* In₃Ga₃Sb₅P in P31m, #157: DFT (PBEsol) ΔE_mix vs. P3m1 InGaSb₂ and P3m1 InGaP₂ -3.139 meV atom⁻¹